According to DFT-LDA, beta-Si3N4 (initial structure: P63) has an arithmetic mean of the Voigt and Reuss shear moduli of 121.3 GPa, a Young's modulus E in the Hill approximation of 312.7 GPa, a C11 of 418.0 GPa, a C12 of 195.8 GPa and a C13 of 111.4 GPa. Experiment gives it a shear modulus of 123 GPa (β), a Young's modulus of 290 GPa (hot-pressed engineering ceramic), a C11 of 438 GPa (β, ceramic, single-crystal constants from X-ray elastic constants via Kröner model, gas-pressure sintered, X-ray diffraction sin²ψ), a C12 of 195 GPa (β, single crystal) and a C13 of 120 GPa (β).
According to DFT (PBEsol), CsMoF3 [Pm-3m] has an arithmetic mean of the Voigt and Reuss shear moduli of 24.96 GPa, a Young's modulus E in the Hill approximation of 68.51 GPa, a C11 of 150.3 GPa, a C12 of 59.13 GPa, a C44 of 16.28 GPa and a Poisson's ratio (Voigt–Reuss–Hill average) of 0.372.
At the MACE-MPA-0+D3(BJ) (machine-learned potential) level, Al3P2As [I-4m2] (constrained to the Ga3P2As lattice) shows an arithmetic mean of the Voigt and Reuss shear moduli of 41.44 GPa, a Young's modulus E in the Hill approximation of 108.7 GPa, a C11 of 161.3 GPa, a C12 of 45.77 GPa, a C13 of 79.87 GPa and a C33 of 131.6 GPa.
At the SevenNet-l3i5 (machine-learned potential) level, CuZnO2 [P3m1] shows an arithmetic mean of the Voigt and Reuss shear moduli of 14.92 GPa, a Young's modulus E in the Hill approximation of 42.82 GPa, a C11 of 155.2 GPa, a C12 of 132.7 GPa, a C13 of 89.42 GPa and a C33 of 108.0 GPa.
According to r2SCAN meta-GGA, Al4PAs2Sb [P3m1] has an arithmetic mean of the Voigt and Reuss shear moduli of 41.24 GPa, a Young's modulus E in the Hill approximation of 103.9 GPa, a C11 of 131.9 GPa, a C12 of 46.88 GPa and a C13 of 33.56 GPa.
According to PET-OMat-S (machine-learned potential), Hf4In2CN [P-3m1] has an arithmetic mean of the Voigt and Reuss shear moduli of 80.44 GPa, a Young's modulus E in the Hill approximation of 200.8 GPa, a C11 of 243.9 GPa, a C12 of 68.70 GPa, a C13 of 86.96 GPa and a C33 of 223.9 GPa.
At the PET-OMAD-S (machine-learned potential) level, GeSi5 [P3m1] shows an arithmetic mean of the Voigt and Reuss shear moduli of 48.84 GPa, a Young's modulus E in the Hill approximation of 122.7 GPa, a C11 of 156.5 GPa, a C12 of 52.11 GPa, a C13 of 43.48 GPa and a C33 of 165.1 GPa.
According to SevenNet-l3i5 (machine-learned potential), baddeleyite (ZrO2) has an arithmetic mean of the Voigt and Reuss shear moduli of 79.91 GPa, a Young's modulus E in the Hill approximation of 208.0 GPa, a Poisson's ratio (Voigt–Reuss–Hill average) of 0.301, a polycrystalline longitudinal sound velocity of 7.099 km/s, a S-wave velocity of the polycrystalline material of 3.786 km/s and a Debye temperature ΘD from the average sound velocity of 546.5 K. As measured, it has a shear modulus of 96.5 GPa (monoclinic), a Young's modulus of 244 GPa (monoclinic, polycrystal, extrapolated to zero porosity) and a Poisson's ratio of 0.3 (monoclinic, ceramic). As measured, ZrO2 (phase not stated) has a longitudinal speed of sound of 7020 m/s (ceramic, sample density 5.70 g/cm3) and a transverse speed of sound of 3.66 km/s (ceramic, sample density 5.70 g/cm3).